Cs2GeBr5I in I4mm / AM05 / mean electron mass: 0.37 electron masses
Ir4Sb3AsS4 in R3 / DFT-PBEsol (remark: doubtful) / mean electron mass: 0.44 electron masses
Mo₃Se₄Te₂ in Cm, monoclinic / rVV10 (remark: doubtful) / mean electron mass: 0.65 electron masses
BiGe₂O₁₀Sb₃ in P1, triclinic / DFT-PBEsol / mean electron mass: 0.57 electron masses